DFT results

PBEsol+DMFT predicts that the (110) facet of Hf2 Mo1 Pd1 (Fm-3m, cubic) (4.6-Å-thick slab) has a max. long-lived d moment (PM state) of 0.128 μB, a largest instantaneous d-shell magnetic moment of 1.780 μB and a quasiparticle mass enhancement of 1.064.

PBEsol+DMFT gives the (110) facet of Co4 Fe1 Ir1 (Pmmm, orthorhombic) (6.2-Å-thick slab) (remark: not the ground state) a max. long-lived d moment (PM state) of 2.347 μB and a largest instantaneous d-shell magnetic moment of 2.678 μB.

PBEsol+DMFT gives Mn1 O6 Y2 Zn1 (C2/m, monoclinic) a max. long-lived d moment (PM state) of 2.955 μB and a largest instantaneous d-shell magnetic moment of 3.159 μB.

PBEsol+DMFT gives Cu1 Nb1 Se2 (P6_3mc, hexagonal) a max. long-lived d moment (PM state) of 0.000 μB and a largest instantaneous d-shell magnetic moment of 1.703 μB.

PBEsol+DMFT predicts that Co1 Se2 Zr6 (P31m, trigonal) has a max. long-lived d moment (PM state) of 0.104 μB and a largest instantaneous d-shell magnetic moment of 1.448 μB.

PBEsol+DMFT predicts that the (10-10) facet of TiZn2 Laves phase (4.3-Å-thick slab) has a max. long-lived d moment (PM state) of 0.847 μB, a largest instantaneous d-shell magnetic moment of 1.914 μB and a quasiparticle mass enhancement of 1.677.

PBEsol+DMFT predicts that a (0001)-cut slab of Co3 V1 (approximately 14 Å thick) has a max. long-lived d moment (PM state) of 0.498 μB, a largest instantaneous d-shell magnetic moment of 1.928 μB and a quasiparticle mass enhancement of 1.630.

PBEsol+DMFT gives the (100) facet of Al2 Ni2 Y1 (I4/mmm, tetragonal) (3.9-Å-thick slab) a max. long-lived d moment (PM state) of 0.055 μB, a largest instantaneous d-shell magnetic moment of 0.989 μB and a quasiparticle mass enhancement of 1.123.

PBEsol+DMFT predicts that Ta(V) (site 3 of 4) in silver metavanadate (AgVO3) (P1, triclinic) (substitution level 1/8) has a max. long-lived d moment (PM state) of 0.022 μB and a largest instantaneous d-shell magnetic moment of 1.490 μB.

PBEsol+DMFT gives Ta(Ca) in Ca1 Co5 (P6/mmm, hexagonal) (substitution level 1/6) a max. long-lived d moment (PM state) of 1.014 μB and a largest instantaneous d-shell magnetic moment of 1.639 μB.

PBEsol+DMFT gives Mg1 Mn1 Se1 Te1 (Pmm2, orthorhombic) a max. long-lived d moment (PM state) of 4.800 μB and a largest instantaneous d-shell magnetic moment of 4.821 μB.

PBEsol+DMFT predicts that the (010) facet of C3 Nb2 Zr1 (Immm, orthorhombic) (4.5-Å-thick slab) has a max. long-lived d moment (PM state) of 0.056 μB, a largest instantaneous d-shell magnetic moment of 1.662 μB and a quasiparticle mass enhancement of 1.051.

PBEsol+DMFT gives neutral Ni(Mg) in In2 Mg1 Ni1 Rh4 (P4/mmm, tetragonal) (32 atoms per supercell) a max. long-lived d moment (PM state) of 0.755 μB and a largest instantaneous d-shell magnetic moment of 1.170 μB.

PBEsol+DMFT predicts that V substituting for Ti (site 2 of 2) in TiTaRu2 (Cmmm) (1 in 6) has a max. long-lived d moment (PM state) of 0.628 μB and a largest instantaneous d-shell magnetic moment of 1.925 μB.

PBEsol+DMFT predicts that Pt3 Se8 V1 (P2/m, monoclinic) has a max. long-lived d moment (PM state) of 1.841 μB and a largest instantaneous d-shell magnetic moment of 2.364 μB.

PBEsol+DMFT predicts that the (001) facet of Ta1 V5 W6 (Immm, orthorhombic) (6.5-Å-thick slab) has a max. long-lived d moment (PM state) of 0.410 μB, a largest instantaneous d-shell magnetic moment of 1.928 μB and a quasiparticle mass enhancement of 1.213.

PBEsol+DMFT gives Nb3 Te2 (Fmmm, orthorhombic) a max. long-lived d moment (PM state) of 0.078 μB, a largest instantaneous d-shell magnetic moment of 1.747 μB and a quasiparticle mass enhancement of 1.098.

PBEsol+DMFT predicts that Pb(Li) in Li1 Nb1 O6 Sc2 (R3, rhombohedral) (substitution level 1/4) has a max. long-lived d moment (PM state) of 0.702 μB and a largest instantaneous d-shell magnetic moment of 1.462 μB.

PBEsol+DMFT gives Sb3 Se8 V1 (R-3m, rhombohedral) a max. long-lived d moment (PM state) of 1.716 μB and a largest instantaneous d-shell magnetic moment of 2.348 μB.

PBEsol+DMFT predicts that a (001)-cut slab of Mn1 Ni2 (approx. thickness: 11 Å, orientation: {100} (parent cubic basis)) has a max. long-lived d moment (PM state) of 3.834 μB and a largest instantaneous d-shell magnetic moment of 3.930 μB.

PBEsol+DMFT gives Mn3 O6 W1 (R-3, rhombohedral) (remark: not the ground state) a max. long-lived d moment (PM state) of 4.836 μB and a largest instantaneous d-shell magnetic moment of 4.853 μB.

PBEsol+DMFT predicts that neutral V(Si) in Fe1 Si2 Zr6 (P31m, trigonal) (27 atoms per supercell) has a max. long-lived d moment (PM state) of 0.232 μB and a largest instantaneous d-shell magnetic moment of 1.775 μB.

PBEsol+DMFT predicts that neutral Al(Fe) in Al1 Fe2 Ga1 (P4/mmm, tetragonal) (32 atoms per supercell) has a max. long-lived d moment (PM state) of 0.791 μB and a largest instantaneous d-shell magnetic moment of 1.777 μB.

PBEsol+DMFT gives Pt substituting for Ti in TiAu2 (I4/mmm) (1 in 9) a max. long-lived d moment (PM state) of 0.454 μB and a largest instantaneous d-shell magnetic moment of 1.683 μB.

PBEsol+DMFT predicts that Ag2 Ga1 Ti1 (P4/mmm, tetragonal) has a max. long-lived d moment (PM state) of 0.615 μB, a largest instantaneous d-shell magnetic moment of 1.764 μB and a quasiparticle mass enhancement of 1.479.

PBEsol+DMFT gives the (110) facet of Co1 Rh1 Sn1 Zn1 (F-43m, cubic) (6.4-Å-thick slab) a max. long-lived d moment (PM state) of 0.723 μB, a largest instantaneous d-shell magnetic moment of 1.482 μB and a quasiparticle mass enhancement of 1.930.

PBEsol+DMFT predicts that In1 Pt9 Ti2 (P4/mmm, tetragonal) has a max. long-lived d moment (PM state) of 0.000 μB and a largest instantaneous d-shell magnetic moment of 1.548 μB.

PBEsol+DMFT gives Hg(Li) in Li2 Na2 O4 Ru1 (C2/m, monoclinic) (substitution level 1/6) (remark: not the ground state) a max. long-lived d moment (PM state) of 1.920 μB and a largest instantaneous d-shell magnetic moment of 2.279 μB.

PBEsol+DMFT gives Co1 Cu1 P2 Sr2 (P-6m2, hexagonal) a max. long-lived d moment (PM state) of 0.980 μB, a largest instantaneous d-shell magnetic moment of 1.615 μB and a quasiparticle mass enhancement of 2.281.

PBEsol+DMFT predicts that the (0001) facet of Pd1 Pt3 (P6_3/mmc, hexagonal) (4.6-Å-thick slab) has a max. long-lived d moment (PM state) of 0.089 μB, a largest instantaneous d-shell magnetic moment of 0.774 μB and a quasiparticle mass enhancement of 1.040.

PBEsol+DMFT gives the (100) surface of NbFe4B2 (Cmmm) (8.4 Å film) a max. long-lived d moment (PM state) of 1.965 μB and a largest instantaneous d-shell magnetic moment of 2.430 μB.

PBEsol+DMFT gives Bi(Mn) in F2 Mn1 Sr2 Te2 (P-4m2, tetragonal) (substitution level 1/4) a max. long-lived d moment (PM state) of 4.831 μB and a largest instantaneous d-shell magnetic moment of 4.849 μB.